Simulation summary

At the PBEsol level, Sn substituting for Bi in a sheet of BiSbSTe2 (1 in 4) (remark: doubtful: it includes the strain energy of another functional's geometry) shows a substitution energy of 0.41 eV.

According to PBEsol, the (100) surface of MgO5Zn4 (#12) (17.4 Å thick film) has a work function of 4.93 eV.

According to PBE, Ca substituting for Rb (site 1 of 2) in Rb2Sn2O3 (R-3m) (1 in 8) (remark: doubtful) has a net spin moment of the cell of 0.249 μB and a largest spin moment on one atom of 0.030 μB.

At the PBE level, the (100) surface of N2NbTa (#44) (7.4 Å thick film) shows a mean distance to the nearest neighbour of 2.148 Å, a distance between the film's outermost nuclei of 5.768 Å and a shortest distance between two atoms of 2.051 Å.

At the MEAM (force field) level, the (11-20) surface of w-AlN (9.3 Å thick film) shows a surface energy of 1.78 J/m2.

At the PBE+D3 level, the (100) surface of AlB2N2P (Imm2) (8.0 Å film) (remark: doubtful: it includes the strain energy of another functional's geometry) shows a surface energy of 0.79 J/m2.

At the PBEsol level, the (001) surface of Si2Ta (#139) (4.1 Å thick film) shows a surface energy of 2.26 J/m2.

According to PBE, an iron atom occupying a ruthenium lattice site in Ge2NiPd2Ru (#115) (substituted fraction x = 1/4) has a density of states within about 0.4 eV of the Fermi level of 0.671 states/eV per atom, a spin polarisation near the Fermi level of -20.56 %, a net spin moment of the cell of 2.932 μB and a largest spin moment on one atom of 2.230 μB.